DFT-r2SCAN predicts that orthorhombic Cd3 S1 Se2 Te1 Zn1 in No. 38 has an E_f of -0.67 eV atom⁻¹.
DFT-HSE06 gives tetragonal Ge1 Pd1 Pt1 Si1 in No. 99 an E_f of -0.57 eV atom⁻¹.
RPA@r2SCAN gives rhombohedral Al2 C1 Si1 in No. 166 an E_f of 0.04 eV atom⁻¹.
DFT-PBEsol gives monoclinic Cu2 Sb1 Te4 Y1 in No. 10 an E_f of -0.44 eV atom⁻¹.
GAM gives tetragonal indium bismuth sulfide (In2BiS) in No. 123 an E_f of 0.06 eV atom⁻¹.
DFT-PBEsol predicts that tetragonal strontium rhodium platinum silicide (Sr2RhPtSi2) in No. 115 has an E_f of -0.80 eV atom⁻¹.
rev-vdW-DF2 gives rhombohedral Ge1 Mg2 S6 Sn1 in No. 146 an E_f of -0.84 eV atom⁻¹.
DFT-PBEsol predicts that orthorhombic niobium nickel silicide (NbNiSi3) in No. 65 has an E_f of -0.36 eV atom⁻¹.
DFT-PBEsol gives rhombohedral yttrium iron oxide (YFeO3) in No. 167 (remark: doubtful) an E_f of -2.47 eV atom⁻¹.
DFT-HSE06 gives tetragonal Ir1 Ni2 Pt1 Ti2 Zn2 in No. 115 an E_f of -0.65 eV atom⁻¹.
DFT-r2SCAN gives Sc4PtPd2Zn in R-3m an E_f of -0.92 eV atom⁻¹.
DFT-r2SCAN predicts that Co3CuAg4 in P4/mmm has an E_f of 0.35 eV atom⁻¹.